DFT results

A nanosheet of ZrTi2Se6 [C2/m, #12] (2 layers) was studied in r²SCAN+D3(BJ), where its electron affinity equals 5.47 eV.

Within GGA-PBEsol, Ag6Cu(10-11) [R-3, #148] (14.2 Å film) is found to have a density of states within about 0.2 eV of the Fermi level of 0.289 states/eV per atom.

Within r²SCAN+rVV10, the point defect Mn_La[0] in La2MnRh4Ge3 [P-4m2, #115] (30-atom cell) (remark: not the ground state) is found to have a density of states within about 0.4 eV of the Fermi level of 0.527 states/eV per atom, a spin polarisation near the Fermi level of -5.99 %, a net spin moment of the cell of 16.81 μB and a largest spin moment on one atom of 4.576 μB.

As substituting for S (site 4 of 4) in a sheet of WMo4S4Se6 (12.5% As) was studied in HSE (remark: doubtful: a hybrid seldom loses a moment, so this one has probably kept a false state from its start), where its theoretical widest gap near the Fermi level equals 1.796 eV, its theoretical gap between filled and empty levels equals 0.000 eV, its net spin moment of the cell equals 0.003 μB and its largest spin moment on one atom equals 0.000 μB.

Within r²SCAN+SOC, the (11-20) surface of IrCu3 [R-3m] (7.8 Å film) is found to have a work function of 4.46 eV.

The point defect Pb_As in a sheet of SnAsTe3 (1 in 7) was studied in HSE (remark: doubtful: the cells may differ in a second way, such as a distortion that only some of them made, so their differences needn't come from the stated change), where its substitution energy equals -0.86 eV.

The point defect Lu_Sn in alpha-PbO2-type SnO2 [Pbcn, #60] (1 in 8) was studied in PBEsol+D3(BJ), where its net spin moment of the cell equals 1 μB and its largest spin moment on one atom equals 0.157 μB.

A nanosheet of CoTeBr [C2/m, #12] (3 layers) was studied in N12-SX, where its electron affinity equals 3.87 eV.

Within GGA-PBEsol, a neutral Rh-on-Ti antisite in TiWRh3Co3 [P-4m2] (32-atom cell) is found to have a density of states within about 0.4 eV of the Fermi level of 1.037 states/eV per atom.

Within DFT-LDA, a sheet of MgSnSi2O6 (remark: doubtful) is found to have an ionization potential of 4.95 eV.

Within vdW-DF3-opt1, Sn substituting for Al (10-fold site) in LaAl [Cmcm] (1 in 16) is found to have a density of states within about 0.4 eV of the Fermi level of 0.754 states/eV per atom.

Within r²SCAN, the point defect Cu_Pt in LiBa2PtO6 [Fm-3m, #225] (1 in 4) is found to have a substitution energy of 3.10 eV.

The (001) surface of Sr2Pd [Pnma] (9.6 Å film) was studied in r²SCAN+SOC, where its work function equals 2.40 eV.

Ti4Co16CuNi3 [P-43m, #215] was studied in PBEsol+DMFT, where its largest lasting moment of a d shell in the paramagnet equals 0.511 μB, its largest instantaneous moment of a d shell equals 1.617 μB and its mass enhancement of the quasiparticles equals 1.898.

Sc5Te2 [Cmcm, #63] was studied in HSE, where its density of states within about 0.4 eV of the Fermi level equals 0.768 states/eV per atom.

Within HSE, a (10-11) surface slab of ZrB2 (about 13 Å thick, with Hf for the outermost Zr) is found to have a density of states within about 0.2 eV of the Fermi level of 0.150 states/eV per atom.

In the lab, bulk MgF2 (P42/mnm) shows a band gap of 12.2 eV. rutile MgF2(110) [P4_2/mnm, #136] (13.1 Å film) was studied in HSE, where its theoretical band gap equals 8.25 eV.

Zn3SeTe2 [P6_3mc, #186] was studied in PET-OMat-S (machine-learned potential), where its shear modulus (Hill average) equals 21.85 GPa, its Young's modulus (Hill average) equals 56.44 GPa, its elastic constant C11 equals 76.38 GPa, its elastic constant C12 equals 35.18 GPa, its elastic constant C13 equals 22.08 GPa and its elastic constant C33 equals 95.49 GPa.

Within TM, LaPd2Sn2(010) [C2/m, #12] (10.2 Å film) is found to have a work function of 3.90 eV.

In4GaNAs4(100) [I-4, #82] (18.2 Å film) was studied in GGA-PBEsol, where its electron affinity equals 4.44 eV.

NbW3Mo8 [Cmmm, #65] was studied in r²SCAN, where its density of states within about 0.4 eV of the Fermi level equals 0.528 states/eV per atom.

LiMgCl2Br(010) [P2_1/m, #11] (11.3 Å film) was studied in sX-LDA, where its theoretical smallest direct gap equals 5.376 eV.

Within mTASK, Ta6Mo2W3Co [Immm, #71] is found to have a density of states within about 0.4 eV of the Fermi level of 0.559 states/eV per atom.

MoCo8 [I4/mmm] was studied in r²SCAN (remark: doubtful), where its formation energy equals 0.12 eV per atom.